Crystal  Case  Functional  Remark  Result
a-SiO<sub>2</sub> with an OH site density of 4.1 sites/nm²  reaction O-H* + Hf(NMe2)4 → O-Hf(NMe2)3* + HNMe2 (Hf(NMe2)4 = tetrakis(dimethylamido)hafnium) at a full inhibitor layer of bis(dimethylamino)dimethylsilane (bound by SiMe2(NMe2)2 + H* → SiC4H12N* + C2H7N; 2.1 per nm²), less one molecule per cell,, at a gas pressure of 10 Pa, in a 1.45 nm² simulation cell  transition-state theory on optB88-vdW//r2SCAN+rVV10  not checked against measurements; from a constrained structure, not a true saddle; one patch of a glass that a learned potential made; the reference layer relaxed to a lower form; the slab has a lower form; with estimated vibrations  log10 of net reaction events per site per second at 150 °C, disregarding competing reactions 4.0; log10 of net reaction events per site per second at 250 °C, disregarding competing reactions 2.6; log10 of net reaction events per site per second at 350 °C, disregarding competing reactions 1.3
TiN(111) fully covered by NH groups sitting where the next N atoms would be  reaction N-H* + Hf(NMe2)4 → N-Hf(NMe2)3* + HNMe2 (Hf(NMe2)4 = tetrakis(dimethylamido)hafnium), at a gas pressure of 10 Pa, in a 0.93 nm² simulation cell  transition-state theory on r2SCAN+rVV10  this method missed its lab check on sticking probabilities; crowded by its periodic images; includes a surface proton's move  log10 of net reaction events per site per second at 150 °C, disregarding competing reactions -3.1; log10 of net reaction events per site per second at 250 °C, disregarding competing reactions -3.5; log10 of net reaction events per site per second at 350 °C, disregarding competing reactions -3.7; log10 of net reaction events per site per second at 450 °C, disregarding competing reactions -3.8
amorphous Si<sub>3</sub>N<sub>4</sub> film surface with NH<sub>2</sub> and NH site densities of 4.3 and 4.3 nm⁻², respectively  reaction Ru(cymene)(chd) → Ru(cymene)* + chd (Ru(cymene)(chd) = (1,3-cyclohexadiene)(p-cymene)ruthenium), at a gas pressure of 10 Pa, in a 1.16 nm² simulation cell  transition-state theory on HSE06-D3(BJ)//r2SCAN+rVV10  r2SCAN+rVV10 missed its lab check on sticking probabilities; a lower path may exist; its edge-sharing tetrahedra may be unusually reactive; one patch of a glass that a learned potential made; the slab has a lower form; with estimated vibrations  log10 of net reaction events per site per second at 150 °C, disregarding competing reactions -26.7; log10 of net reaction events per site per second at 250 °C, disregarding competing reactions -21.6; log10 of net reaction events per site per second at 350 °C, disregarding competing reactions -18.2; log10 of net reaction events per site per second at 450 °C, disregarding competing reactions -15.7
bare Mo(110) surface  reaction MoO2Cl2 → MoO2Cl* + Cl* at a full inhibitor layer of butylphosphonic acid (bound by BuPO3H2 → PC4H10O3* + ½ H2; 5.9 per nm²), less one molecule per cell,, at a gas pressure of 10 Pa, in a 1.54 nm² simulation cell  transition-state theory on optB88-vdW//r2SCAN+rVV10  not checked against measurements; from a constrained structure, not a true saddle; other bonds change too; the adsorbed precursor is ionized, so this holds only at about one per cell; the product can fall back, so it assumes a further step that takes 1 s; the reference layer relaxed to a lower form; the top may be a constrained point on the way into the layer; with estimated vibrations  log10 of net reaction events per site per second at 250 °C, disregarding competing reactions -8.0; log10 of net reaction events per site per second at 400 °C, disregarding competing reactions -8.8; log10 of net reaction events per site per second at 550 °C, disregarding competing reactions -9.8